* bare Ti(0001), reaction H2 → H* + H* (dissociative adsorption), 1.19 nm² cell: RPBE//r2SCAN+rVV10 (remark: not checked against measurements; its electronic state is in doubt; r2SCAN+rVV10's magnetism here may be an artefact) reaction energy relative to the separated reactants -1.79 eV, product energy referenced to the separated reactants, at the energetically preferred site found -1.97 eV
* (111) surface of nickel carrying 1.2 Br per nm² on the terrace, etch step *NiBr + *Br → NiBr2(g) (the Ni is an adatom, and takes Br from the terrace), 0.83 nm² surface cell: r2SCAN+rVV10 (remark: not checked against measurements) energy of reaction to the adsorbed products, desorption energy not included -0.10 eV
* a-BN with sp² hybridization, reaction B-N + HBr → B-Br + H-N of one molecule with one B-N bond, one bond chosen as representative, 1.46 Å long, coordination 3 N at the attacked B and 3 B at the leaving N, angles to the bond at that N 121° and 129°: PBE0-D3(BJ) on r2SCAN+rVV10 geometries (remark: the same calculation in r2SCAN+rVV10 missed its lab check on reaction energies; the glass is a bond-switching model; the molecule splits at another bond first; the attacked bond doesn't fully break) reaction energy relative to the gas-phase molecule and the pristine glass (negative = exothermic) 0.18 eV
* otherwise clean Si(001)-2×1, with its top three layers of Ge, reaction Cl* + H* → HCl(g) (recombinative desorption) at the two atoms of one dimer (Ge-Cl and Ge-H), 2.36 nm² surface cell: rev-vdW-DF2//r2SCAN+rVV10 (remark: not checked against measurements) E_rxn, adsorbed final state, no desorption 1.30 eV, product desorption energy 0.25 eV
* ZnSnO₃ in the amorphous state, reaction Zn-O + H2 → Zn-H + H-O of one molecule with one Zn-O bond, at one 2.07 Å bond chosen for a low-energy saddle point, where the Zn under attack has 4 O neighbours and the leaving O has 3 Zn and 1 Sn, its other bonds lying at 97°, 111° and 125° to this one: rev-vdW-DF2 on r2SCAN+rVV10 geometries (remark: the same calculation in r2SCAN+rVV10 missed its lab check on reaction energies; a learned potential made the glass; the search is unsure in glasses with a metal; reducing the cations instead may be far more favourable; includes a lasting rearrangement of the glass) reaction energy relative to the gas-phase molecule and the pristine glass (negative = exothermic) 0.64 eV
* splitting of CHCCHCHCO* into co-products CHCHCCH* and CO* on the (111) face of platinum: rev-vdW-DF2 (remark: not checked against measurements) reaction energy relative to isolated adsorbed species, without coadsorbate interactions -0.47 eV
* SiFCH₃* → CH₃* + SiF* on Co/Si-terminated CoSi₂(110): RPBE//rev-vdW-DF2 (remark: not checked against measurements) reaction energy relative to isolated adsorbed species, without coadsorbate interactions -0.11 eV
* fluorinated β-Ga2O3(010), with 11.6 F per nm², ligand transfer F* + SiCl4 → Cl* + SiFCl3, which hands Cl to a top Ga atom (originally bonded to 3 F and 2 O), 1.37 nm² cell: rev-vdW-DF2//r2SCAN+rVV10 (remark: not checked against measurements; the ligand ends on another atom; the surface is metastable, as it has a lower form) energy change from the most tightly bound state found to the separated products 0.52 eV
* reaction Ti(CH3)2Cp2* → Ti(cyclo[CCHCHCHCH])(CH3)2(Cp)* + H* on Si/Ti-terminated C54-TiSi2(131) (axes a < b < c): optB88-vdW//rev-vdW-DF2 (remark: this method puts whole depositions too far uphill; an adsorbate's ring lies on the surface, and has nearly left its metal) reaction energy relative to isolated adsorbed species, without coadsorbate interactions -0.01 eV
* (100) silicon with a 2×1 dimer reconstruction and every dimer atom singly H-terminated, etch step (*Si)SiI3 → *SiI + SiI2(g) (SiI2 leaving; once the site has reacted with 2 HI), 1.18 nm² surface cell: HSE06-D3(BJ)//r2SCAN+rVV10 (remark: r2SCAN+rVV10 missed its lab check on desorption; may include the relief of strain in an etched pit) net energy change of the reaction ending in isolated products 1.88 eV, desorption energy of the gas-phase product 0.91 eV
* hydroxylated hexagonal La2O3(0001), with 10.0 OH per nm², etch step HBr(g) → Br (on 2 La) + H (on 1 OH) (HBr splitting its H-Br bond, starting over La and O), 1.20 nm² surface cell: RPBE//r2SCAN+rVV10 (remark: not checked against measurements; the surface has many forms, and lower ones may exist; the surface is metastable, as it has a lower form) reaction energy from separated reactants to product -1.01 eV
* monoclinic ZrO₂(1̄11) hydroxylated to 4.5 bridging OH/nm², reaction O-H* + Zr(OtBu)4 → O-Zr(OtBu)3* + tBuOH (first ligand exchange), 1.33 nm² supercell: RPBE//r2SCAN+rVV10 (remark: not checked against measurements) final-state energy with the by-product desorbed, referenced to the isolated reactants 2.23 eV, overall reaction energy at the most favourable site found (isolated reactants → isolated products) 0.44 eV, energy change on going from infinitely separated reactants to surface-bound products, before any desorb 2.40 eV, gaseous product desorption energy -0.18 eV
* Zn₂SiO₄ in the amorphous state, reaction Si-O + NH3 → Si-NH2 + H-O of one molecule with one Si-O bond, for a representative 1.61 Å bond between the Si under attack (bound to 4 O) and the leaving-group O (bound to 1 Si and 2 Zn, at 108° and 143° to the bond): r2SCAN+rVV10 (remark: this method missed its lab check on reaction energies; a learned potential made the glass; other bonds change too; the search is unsure in glasses with a metal; the attacked bond doesn't fully break) reaction energy relative to the gas-phase molecule and the pristine glass (negative = exothermic) 1.25 eV
* surface site with coordination number 5 on α-AlF₃(011̄2), ligand transfer F* + SiCl2(CH3)2 → Cl* + SiFCl(CH3)2, which hands Cl to a top Al atom (originally bonded to 5 F), 1.92 nm² surface cell: HSE06-D3(BJ)//r2SCAN+rVV10 (remark: not checked against measurements; the ligand ends on another atom) energy change from the most tightly bound state found to the separated products 1.50 eV
* amorphous Al3O3N, reaction Al-N + H2 → Al-H + H-N of one molecule with one Al-N bond, at one 1.97 Å bond picked as typical, with the attacked Al bonded to 3 O and 2 N, and the leaving N to 4 Al at angles of 88°, 98° and 124° to the bond: PBE0-D3(BJ) on r2SCAN+rVV10 geometries (remark: the same calculation in r2SCAN+rVV10 missed its lab check on reaction energies; a learned potential made the glass; other bonds change too; the search is unsure in glasses with a metal) reaction energy relative to the gas-phase molecule and the pristine glass (negative = exothermic) 1.92 eV
* adsorbate-free GaN(101̄0) at an in-plane lattice strain of −1.5%, reaction NH3(g) → NH2* + H* (dissociative adsorption; NH2 goes to the Ga atom and H to the N atom) at two bonded surface atoms (bare Ga and bare N), 1.28 nm² surface cell: r2SCAN+rVV10 (remark: not checked against measurements; a state may be no true minimum) reaction energy relative to the separated reactants -2.00 eV
* the reaction Hf(CpH)* → Hf* + CpH* on Hf/N-terminated HfN(100): RPBE//rev-vdW-DF2 (remark: this method puts whole depositions too far uphill) reaction energy relative to isolated adsorbed species, without coadsorbate interactions 1.33 eV
* elementary step AlF₃* → AlF₂* + F* at the Al/Ru-terminated (110) surface of RuAl: rev-vdW-DF2 (remark: this method puts whole depositions too far uphill) reaction energy relative to isolated adsorbed species, without coadsorbate interactions 0.40 eV
* reaction Ti(CH3CH(CH3)O)* → TiO* + CH3CHCH3* on N/Ti-terminated TiN(100): optB88-vdW//rev-vdW-DF2 (remark: this method puts whole depositions too far uphill) reaction energy relative to isolated adsorbed species, without coadsorbate interactions -0.73 eV
* SiHF₂* → SiF₂* + H* on the Mo/Si-terminated (110) surface of tetragonal MoSi₂: optB88-vdW//rev-vdW-DF2 (remark: not checked against measurements) reaction energy relative to isolated adsorbed species, without coadsorbate interactions 0.02 eV
* otherwise clean InN(10-10), reaction GaCl2* + H* → GaCl* + HCl(g) (elimination from an adsorbed fragment; the group's Cl leaves with the other site's H) at two bonded surface atoms (In-H and N-GaCl2), 1.61 nm² cell: HSE06-D3(BJ)//r2SCAN+rVV10 (remark: not checked against measurements; the surface rearranged as it relaxed) ΔE to the non-interacting products (reaction energy) 1.36 eV
* the reaction SiH2I2* → SiHI2* + H* on Ni/Si-terminated NiSi(111) precovered with 0.6 iPr-dad per nm², 1.54 nm² cell, iPr-dad: 1,4-diisopropyl-1,4-diazabutadiene: r2SCAN+rVV10//rev-vdW-DF2 (remark: not checked against measurements; an adsorbed state may be short-lived) reaction energy relative to isolated adsorbed species, without coadsorbate interactions -0.09 eV
* (101̄0) surface of ruthenium carrying 9.8 F per nm² on the terrace, etch step *RuO2 + *F → RuO2F(g) (the Ru is an adatom, and takes F from the terrace), 0.92 nm² surface cell: rev-vdW-DF2//r2SCAN+rVV10 (remark: not checked against measurements; its electronic state is in doubt; r2SCAN+rVV10's magnetism here may be an artefact; the open-shell product is less sure) ΔEr for forming the separated products 4.03 eV, E_des of the gaseous product 4.02 eV, E_des of the product from its lowest-energy adsorbed state found 4.43 eV
* AlH₂–aminoalkoxide bond scission, AlH₂(dmap)* → AlH₂* + dmap*, on the aluminum-terminated Ni₂Al₃(101̄1) surface, dmap: 1-dimethylamino-2-propoxide: RPBE//rev-vdW-DF2 (remark: this method puts whole depositions too far uphill) reaction energy relative to isolated adsorbed species, without coadsorbate interactions 0.21 eV
* reaction ZrCl₄* → ZrCl₃* + Cl* on Al-terminated D023-ZrAl₃(110): optB88-vdW//rev-vdW-DF2 (remark: this method puts whole depositions too far uphill) reaction energy relative to isolated adsorbed species, without coadsorbate interactions 0.49 eV
* elementary step CH₃CH₂C* → CH₃CHC* + H* at the Si/Ti-terminated (0001) surface of Ti₅Si₃: RPBE//rev-vdW-DF2 (remark: not checked against measurements; the program warned about an electronic state) reaction energy relative to isolated adsorbed species, without coadsorbate interactions -0.56 eV
* dissociation of adsorbed HCOOH into adsorbed HCOO and H on Mo(321) with 1.2 preadsorbed ethylbenzene molecules per nm², 1.67 nm² cell, PhEt: ethylbenzene: optB88-vdW//rev-vdW-DF2 (remark: not checked against measurements) reaction energy relative to isolated adsorbed species, without coadsorbate interactions -1.47 eV
* reaction of adsorbed Ir(hfac) with adsorbed O to give adsorbed Ir(CF₃C(O)CC(CF₃)O) and adsorbed OH on Ir(100), hfac: hexafluoroacetylacetonate: optB88-vdW//rev-vdW-DF2 (remark: this method puts whole depositions too far uphill) reaction energy relative to isolated adsorbed species, without coadsorbate interactions -0.33 eV
* CH₃C(CH₃)NH* → CH₃C(CH₃)N* + H* on the Al-terminated NiAl(100) surface: rev-vdW-DF2 (remark: not checked against measurements) reaction energy relative to isolated adsorbed species, without coadsorbate interactions -0.13 eV
* CF₃C(O)CHC(CF₂)OH* → CF₂C(O)CHC(CF₃)O* + H* on Al/Cu-terminated η2-CuAl(001) (axes b < c < a): r2SCAN+rVV10//rev-vdW-DF2 (remark: not checked against measurements) reaction energy relative to isolated adsorbed species, without coadsorbate interactions -0.91 eV
* elementary step Ir(CH₂CHCH)* → CH₂CHCH* + Ir* on an Al/Ir-terminated IrAl(110) slab carrying 5.9 preadsorbed Al(CH₃) per nm², surface cell area 1.02 nm²: r2SCAN+rVV10//rev-vdW-DF2 (remark: this method puts whole depositions too far uphill; the layer rearranges into a higher form than its reference, and a lower one may exist; an adsorbed state may be short-lived) reaction energy relative to isolated adsorbed species, without coadsorbate interactions 1.23 eV
* surface reaction SiCl₃OH* → SiCl₃* + OH* over Si-terminated tetragonal WSi₂(112) pre-covered by 12.9 O atoms per square nanometre, surface cell area 1.24 nm²: optB88-vdW//rev-vdW-DF2 (remark: not checked against measurements; the surface itself rearranges; it may split as it lands; the layer rearranges into a higher form than its reference, and a lower one may exist; may include a further rebuilding of the surface) reaction energy relative to isolated adsorbed species, without coadsorbate interactions -0.26 eV